Simulation summary

RuSe4 (C2/m, monoclinic) was studied in r2SCAN+D3(BJ), where its density equals 6.548 g/cm³, its mean distance to the nearest neighbour equals 2.424 Å, its lattice constant a equals 11.75 Å, its lattice constant b equals 3.773 Å, its lattice constant c equals 4.895 Å and its β of the conventional cell equals 103.0 °.
HfZrFe4 (P-3m1) was studied in r2SCAN, where its bulk modulus equals 141 GPa.
Within LDA+U, PdCuAsO (P4/nmm, tetragonal) (+1.5% biaxial strain in the (001) plane) is found to have a density of states within about 0.2 eV of the Fermi level of 0.528 states/eV per atom.
Within r2SCAN, Zr4Co3NiSi4 (Pm, monoclinic) is found to have a shortest distance from Ni to its first shell of neighbours of 2.339 Å and a longest distance from Ni to its first shell of neighbours of 2.533 Å.
Zr3Ir2PdAl3 (P-62m, hexagonal) was studied in r2SCAN-L, where its density of states within about 0.2 eV of the Fermi level equals 0.421 states/eV per atom.
Within PBEsol, Ru4Ni5Pt (Amm2, orthorhombic) (on the lattice of Co4Ni5Pt) is found to have a mean distance to the nearest neighbour of 2.469 Å and a mean distance from the Ru site to its 12 nearest neighbours of 2.493 Å.
MgInCl5 (Immm) was studied in r2SCAN, where its onset of strong absorption (10 per μm) equals 3.550 eV, its reflectance at 589 nm equals 9.496 %, its refractive index at 589 nm equals 1.891, its extinction coefficient at 589 nm equals 0.000, its refractive index at 193 nm equals 2.102 and its extinction coefficient at 193 nm equals 0.847.
FePdMn2N (P4/mmm, tetragonal) was studied in PBEsol+DMFT, where its largest lasting moment of a d shell in the paramagnet equals 3.218 μB and its largest instantaneous moment of a d shell equals 3.458 μB.
Within SCAN+rVV10, Na3LiB4C4 (P-6m2) is found to have an energy of formation of -0.21 eV per atom.
BaLaFeSnO6 (Pc, monoclinic) was studied in PBEsol (remark: not the ground state), where its energy of formation equals -2.32 eV per atom.
MgIn2SnO6 (P-6m2, hexagonal) was studied in r2SCAN, where its volume equals 12.7 Å³ per atom.
Within WC, Ba3SrMg4 (P4/mmm) (remark: doubtful: it includes the strain energy of another functional's geometry) is found to have an energy of formation of -0.06 eV per atom.